## Cr-doped Σ3 (112)[1-10] symmetric tilt grain boundary of fcc Rh, one solute atom per 0.71 nm²
r²SCAN results
remark: this method missed its lab check
energy change on moving the solute from a substitutional site in bulk Rh to the most stable segregation site: 0.03 eV